Calculated properties

Crystal; Space group; Functional; Result
LaZn2Al3; #191; DFT (r2SCAN); ρ × λ (worst axis) 11.0 ×10⁻¹⁶ Ω m²
ZrTi4Ru5; #123; DFT (r2SCAN); ρ × λ (worst axis) 19.8 ×10⁻¹⁶ Ω m²
TbAgPb; #186; DFT (r2SCAN); ρ × λ (worst axis) 136 ×10⁻¹⁶ Ω m²
Ca3Zn4; #63; DFT (r2SCAN); ρ × λ (worst axis) 45.4 ×10⁻¹⁶ Ω m²
HfFeGe; #62; DFT (r2SCAN); "ρ × λ (worst axis) 50.3 ×10⁻¹⁶ Ω m²; current spin polarisation P -9 %"
WCr; #74; DFT (r2SCAN); ρ × λ (worst axis) 19.3 ×10⁻¹⁶ Ω m²
Ba4PI3; #65; r2SCAN+rVV10; ρ × λ (worst axis) 41.7 ×10⁻¹⁶ Ω m²
kuramite Cu3SnS4; -; DFT (r2SCAN); ρ × λ (worst axis) 22.4 ×10⁻¹⁶ Ω m²